{"compound": "Ba₃ZnO₄", "space_group": "R-3c", "method": "HSE", "computed widest band gap in the vicinity of the Fermi level [eV]": 3.506, "computed gap between the highest occupied and lowest unoccupied levels [eV]": 3.506}
{"compound": "Zr3Pt3AlGa2", "space_group": "Amm2", "method": "PET-OMAD-S (machine-learned potential)", "arithmetic mean of the Voigt and Reuss shear moduli [GPa]": 57.02, "Young's modulus E in the Hill approximation [GPa]": 152.3, "highest phonon frequency at q = 0 for the cell used in the calculation [cm⁻¹]": 311.3, "ν (Hill average)": 0.336, "aggregate compressional wave velocity VP [km s⁻¹]": 4.591, "vt (polycrystal) [km s⁻¹]": 2.283}
{"compound": "SnPtS₂Se₂", "space_group": "Cm", "system": "sheet, 1 monolayer", "method": "rVV10", "cleaving energy [J/m²]": 0.41}
{"compound": "Ti2CSi", "space_group": "P63/mmc", "system": "neutral C interstitial, 32-atom cell", "method": "r2SCAN+D3(BJ)-ATM", "DOS within ~0.4 eV of EF [states/eV per atom]": 0.335}
{"compound": "Ba₄Au₃Al", "space_group": "Pmm2", "system": "neutral missing barium atom (site 3 of 4), 32 atoms per supercell, pure elements as reference", "method": "r²SCAN", "formation enthalpy [eV]": 1.56}
{"compound": "Ta2Mo", "space_group": "I4/mmm", "system": "(110) surface, 4.5 Å film", "method": "HSE", "work function [eV]": 4.62}
{"compound": "MgCd₄SeTe₄", "space_group": "Cm", "system": "neutral interstitial hydrogen atom, calculated in a cell of 30 atoms", "method": "GGA-PBEsol", "remark": "doubtful: the moment doesn't fit the electron count, so bands are partly filled on this k-mesh", "total spin magnetic moment of the cell [Bohr magnetons]": 0.889, "maximum spin magnetic moment on a single atom [Bohr magnetons]": 0.075}
{"compound": "NiAs-type ScTe", "space_group": "P63/mmc", "system": "Mo substituting for Sc, 1 in 24", "method": "DFT-LDA", "remark": "doubtful: it includes the strain energy of another functional's geometry", "ΔE_sub [eV]": 3.46}
{"compound": "LaAu₂ (1 1 0)", "space_group": "Imma", "system": "film 7.8 angstroms in thickness", "method": "PET-OMAD-S (machine-learned potential)", "specific surface energy [J/m²]": 0.99}
{"compound": "Sr₅Pd₂Sn", "space_group": "Fmmm", "system": "neutral tin self-interstitial, calculated in a cell of 32 atoms", "method": "rev-vdW-DF2", "remark": "doubtful: a label or description may not fit the structure that was computed", "DOS within ~0.4 eV of EF [states/eV per atom]": 0.540}
{"compound": "Sc₃IrGa₅", "space_group": "P-62m", "method": "HSE", "remark": "doubtful", "DOS within ~0.2 eV of EF [states/eV per atom]": 0.265}
{"compound": "NaSr₃RuO₆", "space_group": "R-3c", "method": "CAM-B3LYP", "remark": "not the ground state", "computed widest band gap in the vicinity of the Fermi level [eV]": 5.641, "computed gap between the highest occupied and lowest unoccupied levels [eV]": 5.641, "maximum spin magnetic moment on a single atom [Bohr magnetons]": 1.907}
{"compound": "LaSc₅Zn₄ (1 0 1)", "space_group": "P4/mmm", "system": "film 13.1 angstroms in thickness", "method": "vdW-DF3-opt2", "DOS within ~0.2 eV of EF [states/eV per atom]": 1.273}
{"compound": "MnPd6Ni", "space_group": "P4/mmm", "method": "BLYP", "DOS within ~0.4 eV of EF [states/eV per atom]": 1.276, "spin polarization ratio near the Fermi energy [%]": -25.77, "maximum spin magnetic moment on a single atom [Bohr magnetons]": 4.040}
{"compound": "ScHf₂Si₂", "space_group": "P4/mbm", "method": "r²SCAN", "DOS within ~0.4 eV of EF [states/eV per atom]": 0.749}
{"compound": "Pt2AgZn2", "space_group": "P4/mbm", "system": "(101) surface, 10.5 Å film", "method": "HSEsol", "remark": "doubtful: it includes the strain energy of another functional's geometry", "specific surface energy [J/m²]": 1.71}
{"compound": "TiSn₃S₆Se₂", "space_group": "P3m1", "system": "substitutional antimony on the tin site (site 3 of 3), 1 out of 12", "method": "r2SCAN+D3(BJ)-ATM", "remark": "doubtful: the moment doesn't fit the electron count, so bands are partly filled on this k-mesh", "total spin magnetic moment of the cell [Bohr magnetons]": 0.778, "maximum spin magnetic moment on a single atom [Bohr magnetons]": 0.106}
{"compound": "TlSe-type InGaTe2", "space_group": "I4/mcm", "system": "Ge substituting for Te, 1 in 16", "method": "HSE", "computed gap between the highest occupied and lowest unoccupied levels [eV]": 0.074}
{"compound": "Ga₃AlN₂As₂", "space_group": "Cm", "system": "neutral arsenic-on-gallium antisite (site 2 of 3), calculated in a cell of 32 atoms", "method": "r²SCAN", "DOS within ~0.4 eV of EF [states/eV per atom]": 0.078}
{"compound": "Mo₁₂NiPtGa₂", "space_group": "Fm-3", "method": "BEEF-vdW", "ΔEf [eV per atom]": -0.08}
{"compound": "ScGeSe", "space_group": "P4/nmm", "method": "PET-OMat-S (machine-learned potential)", "ΔEf [eV per atom]": -1.06}
{"compound": "Mg4Pt2GaSi", "space_group": "P-6m2", "system": "neutral Pt-on-Ga antisite, 32-atom cell", "method": "r²SCAN", "remark": "doubtful", "DOS within ~0.4 eV of EF [states/eV per atom]": 0.265}
{"compound": "BaPtZnIn", "space_group": "R3m", "method": "MACE-MPA-0 (machine-learned potential)", "volume per atom [Å3/atom]": 27.1}
{"compound": "BaGaGeSb₃", "space_group": "P2₁/m", "method": "r²SCAN", "mass per unit volume [g/cc]": 5.557, "average nearest-neighbor distance [Å]": 2.850, "a-axis lattice constant [Å]": 9.345, "cell length b [Å]": 4.395, "cell length c [Å]": 9.484, "conventional-cell β [degrees]": 98.27}